strained cells' stresses (r2SCAN+rVV10) gives 3R-ZrCl2 a longitudinal elastic modulus (AMSET input) of 74 GPa.
strained cells' stresses (r2SCAN+rVV10) predicts that TlInS2-III has a longitudinal elastic modulus (AMSET input) of 93 GPa.
strained cells' stresses (r2SCAN) predicts that Cu4HfSe4 (copper hafnium selenide) (P-43m, No. 215) (temperature: 600, bands: hse06, carriers: electrons, doping: 19) has a longitudinal elastic modulus (AMSET input) of 110 GPa.
strained cells' stresses (r2SCAN+rVV10) gives TlCuPSe3 (P21/c) a longitudinal elastic modulus (AMSET input) of 48 GPa.
strained cells' stresses (r2SCAN) predicts that Zn2SbI (I-42d, No. 122) has a longitudinal elastic modulus (AMSET input) of 51 GPa.
strained cells' stresses (r2SCAN+rVV10) gives Mg2PN3 (Cmc2_1, No. 36) a longitudinal elastic modulus (AMSET input) of 289 GPa.
strained cells' stresses (r2SCAN) gives MgCN2 (R-3m, No. 166) a longitudinal elastic modulus (AMSET input) of 147 GPa.
strained cells' stresses (r2SCAN) gives GdFeO3-type BiRhO3 a longitudinal elastic modulus (AMSET input) of 284 GPa.
strained cells' stresses (r2SCAN+rVV10) predicts that Cs2SnSe3 (cesium tin selenide) (C2/m, No. 12) has a longitudinal elastic modulus (AMSET input) of 21 GPa.
strained cells' stresses (r2SCAN+rVV10) predicts that Ga4SnSb2Se (I-42m) has a longitudinal elastic modulus (AMSET input) of 95 GPa.
strained cells' stresses (r2SCAN+rVV10) gives CaSnCl4 (calcium tin chloride) (C2/m, No. 12) a longitudinal elastic modulus (AMSET input) of 30 GPa.
strained cells' stresses (r2SCAN+rVV10) predicts that Nb2Te9 (niobium telluride) (P-1, No. 2) has a longitudinal elastic modulus (AMSET input) of 32 GPa.
strained cells' stresses (r2SCAN) gives BiGaO3 (bismuth gallium oxide) (Pcca, No. 54) a longitudinal elastic modulus (AMSET input) of 152 GPa.
strained cells' stresses (r2SCAN) gives K2BeSnTe4 (potassium beryllium tin telluride) (I-42m, No. 121) a longitudinal elastic modulus (AMSET input) of 37 GPa.
strained cells' stresses (r2SCAN) predicts that AgHgSI (P2_12_12_1, No. 19) has a longitudinal elastic modulus (AMSET input) of 32 GPa.
strained cells' stresses (r2SCAN+rVV10) gives Li3N (lithium nitride) (P6_3/mmc, No. 194) a longitudinal elastic modulus (AMSET input) of 141 GPa.
strained cells' stresses (r2SCAN+rVV10) gives HgZnS2 (mercury zinc sulfide) (R3m, No. 160) a longitudinal elastic modulus (AMSET input) of 97 GPa.
strained cells' stresses (r2SCAN+rVV10) gives wurtz-stannite Li2CdSnS4 a longitudinal elastic modulus (AMSET input) of 63 GPa.
strained cells' stresses (r2SCAN) gives beta-NaFeO2-type LiGaS2 a longitudinal elastic modulus (AMSET input) of 80 GPa.
strained cells' stresses (r2SCAN+rVV10) gives ScSbS3 (P2_1/m, No. 11) a longitudinal elastic modulus (AMSET input) of 62 GPa.
strained cells' stresses (r2SCAN+rVV10) predicts that Cu2ZnSiTe4 (I-4, No. 82) has a longitudinal elastic modulus (AMSET input) of 97 GPa.
strained cells' stresses (r2SCAN+rVV10) predicts that Sb2S3 (Pnma, No. 62) has a longitudinal elastic modulus (AMSET input) of 51 GPa.
strained cells' stresses (r2SCAN+rVV10) gives CdZn3S4 (cadmium zinc sulfide) (P-43m, No. 215) a longitudinal elastic modulus (AMSET input) of 114 GPa.
strained cells' stresses (r2SCAN+rVV10) predicts that NaCd4P3 (sodium cadmium phosphide) (R-3m, No. 166) has a longitudinal elastic modulus (AMSET input) of 84 GPa.